{"formula": "SnSi5", "sg": "Imm2, No. 44", "xc": "DFT-HSE06", "remark": "doubtful: it includes the strain energy of another functional's geometry", "energy of formation [eV per atom]": 0.08}